formula & space group & functional & result \\
\hline
YCoRu2C & P4/mmm & r2SCAN & electrons per atom (filled shells, Y 4d) 2.1; band centre from the Fermi level (filled shells, Y 4d) -2.59 eV; electrons per atom (filled shells, Co 3d) 7.6; band centre from the Fermi level (filled shells, Co 3d) -2.47 eV; electrons per atom (filled shells, Ru 4d) 7.2; band centre from the Fermi level (filled shells, Ru 4d) -2.33 eV \\
Ag$_4$SbTe$_2$ & C2, no. 5 & r²SCAN+rVV10 & electrons per atom (filled shells, Ag 4d) 9.8; band centre from the Fermi level (filled shells, Ag 4d) -4.64 eV; electrons per atom (filled shells, Sb 5s) 1.8; band centre from the Fermi level (filled shells, Sb 5s) -9.28 eV; electrons per atom (filled shells, Sb 5p) 3.6; band centre from the Fermi level (filled shells, Sb 5p) -3.01 eV \\
dicobalt nitride & Cmmm, no. 65 & r2SCAN & electrons per atom (filled shells, Co 3d) 7.7; band centre from the Fermi level (filled shells, Co 3d) -2.40 eV; electrons per atom (filled shells, N 2p) 4.2; band centre from the Fermi level (filled shells, N 2p) -7.21 eV \\
Ag$_3$Al$_3$Sr & P2$_1$/m, no. 11 & r2SCAN & electrons per atom (filled shells, Ag 4d) 9.8; band centre from the Fermi level (filled shells, Ag 4d) -5.33 eV; electrons per atom (filled shells, Al 3p) 2.4; band centre from the Fermi level (filled shells, Al 3p) -3.51 eV \\
BaCuIrRh & R3m, no. 160 & r2SCAN & electrons per atom (filled shells, Cu 3d) 9.7; band centre from the Fermi level (filled shells, Cu 3d) -2.90 eV \\
AlFe$_4$Ge & C2/m, no. 12 & r2SCAN & electrons per atom (filled shells, Ge 4p) 3.2; band centre from the Fermi level (filled shells, Ge 4p) -4.84 eV \\
B$_4$Ir$_3$La$_2$Rh$_2$ & Fmmm, no. 69 & r2SCAN & electrons per atom (filled shells, Ir 5d) 7.8; band centre from the Fermi level (filled shells, Ir 5d) -4.18 eV; electrons per atom (filled shells, B 2p) 2.4; band centre from the Fermi level (filled shells, B 2p) -4.60 eV \\
CrMn$_3$Se$_6$ & R$\bar{3}$, no. 148 & r2SCAN & electrons per atom (filled shells, Mn 3d) 5.3; band centre from the Fermi level (filled shells, Mn 3d) -3.62 eV; electrons per atom (filled shells, Cr 3d) 4.8; band centre from the Fermi level (filled shells, Cr 3d) -2.50 eV; electrons per atom (filled shells, Se 4p) 4.7; band centre from the Fermi level (filled shells, Se 4p) -3.29 eV \\
LaNiO$_6$Pu & P$\bar{3}$1c, no. 163 & r²SCAN+U & electrons per atom (filled shells, La 5d) 1.0; band centre from the valence band top (filled shells, La 5d) -2.93 eV; electrons per atom (filled shells, La 4f) 0.2; band centre from the valence band top (filled shells, La 4f) -1.89 eV; electrons per atom (filled shells, Ni 3d) 8.2; band centre from the valence band top (filled shells, Ni 3d) -2.54 eV \\
Ga$_4$Ir$_4$Sr$_3$ & I$\bar{4}$3m, no. 217 & r2SCAN & electrons per atom (filled shells, Ir 5d) 8.2; band centre from the Fermi level (filled shells, Ir 5d) -2.57 eV; electrons per atom (filled shells, Ga 4s) 1.4; band centre from the Fermi level (filled shells, Ga 4s) -6.60 eV; electrons per atom (filled shells, Ga 4p) 2.4; band centre from the Fermi level (filled shells, Ga 4p) -2.67 eV \\
Nb$_5$Se$_8$Sn & C2/m, no. 12 & r2SCAN & electrons per atom (filled shells, Sn 5s) 1.9; band centre from the Fermi level (filled shells, Sn 5s) -6.86 eV; electrons per atom (filled shells, Sn 5p) 1.8; electrons per atom (filled shells, Nb 4d) 4.2; band centre from the Fermi level (filled shells, Nb 4d) -2.97 eV; electrons per atom (filled shells, Se 4p) 4.3 \\
C3H10CdNO7P & Cc & r²SCAN+rVV10 & electrons per atom (filled shells, N 2p) 3.6; band centre from the valence band top (filled shells, N 2p) -6.90 eV; electrons per atom (filled shells, H 1s) 0.5; band centre from the valence band top (filled shells, H 1s) -5.93 eV; electrons per atom (filled shells, Cd 4d) 10; band centre from the valence band top (filled shells, Cd 4d) -5.57 eV \\
Co$_4$LaSb$_{12}$ & Im$\bar{3}$, no. 204 & r2SCAN & electrons per atom (filled shells, La 5d) 2.2; band centre from the Fermi level (filled shells, La 5d) -3.76 eV; electrons per atom (filled shells, La 4f) 0.3; band centre from the Fermi level (filled shells, La 4f) -1.90 eV; electrons per atom (filled shells, Co 3d) 8.0; band centre from the Fermi level (filled shells, Co 3d) -2.17 eV \\
LaSe$_2$Sr & P4/mmm, no. 123 & r²SCAN+rVV10 & electrons per atom (filled shells, La 5d) 2.2; electrons per atom (filled shells, La 4f) 0.2; band centre from the Fermi level (filled shells, La 4f) -2.66 eV; electrons per atom (filled shells, Se 4p) 4.9; band centre from the Fermi level (filled shells, Se 4p) -4.26 eV \\
LaPd$_2$Sn & P6$_3$/mmc, no. 194 & r2SCAN & electrons per atom (filled shells, Sn 5s) 1.4; band centre from the Fermi level (filled shells, Sn 5s) -7.86 eV; electrons per atom (filled shells, Sn 5p) 2.8; band centre from the Fermi level (filled shells, Sn 5p) -2.76 eV \\
Ba4ZnGa & P4/mmm & r²SCAN+rVV10 & electrons per atom (filled shells, Ga 4p) 3.0; band centre from the Fermi level (filled shells, Ga 4p) -0.97 eV \\